DFT results

Q: What does SevenNet-l3i5 (machine-learned potential) give for WRhPd6 intermetallic in P4/mmm?
A: The bulk modulus is 197 GPa.